DFT results

Crystal, Space group, Theory, Shear modulus [GPa], Young's modulus [GPa], Poisson ratio, Density [g/cm³], Hydrostatic bulk modulus [GPa], Universal anisotropy index, experimental value
Ba4Bi3InO12, "Im-3m, #229", DFT-r2SCAN, 73.6, 184, 0.25, 7.73, 124, 0.17, -
LiAlP4O12, "Pbcn, #60", DFT-r2SCAN, 36.1, 87.6, 0.21, 2.53, 46.6, 0.91, "density 2.541 g/cm³ (orthorhombic, single crystal, calculated from X-ray cell)"
MnCoGe4, "I4/m, #87", DFT-r2SCAN, 60.1, 150, 0.25, 7.40, 99.7, 0.76, -
Ti3Si2, "P4/mbm, #127", DFT-r2SCAN, 112, 270, 0.21, 4.38, 151, 0.40, -
CrRh4, "I4/m, #87", DFT-r2SCAN, 141, 353, 0.25, 11.3, 236, 0.39, -
C4H8Li2O8, "P-1, #2", r²SCAN+rVV10, 14.1, 37.3, 0.32, 1.78, 31.4, 2.1, -
Ti2Rh, I4/mmm, DFT-r2SCAN, 90.8, 232, 0.28, 7.23, 173, 0.11, Ti2Rh (phase not stated): density 6.76 g/cm³
NH4LiPO3F, "P2_1/c, #14", r²SCAN+rVV10, 19.9, 52.3, 0.31, 2.15, 45.7, 0.37, -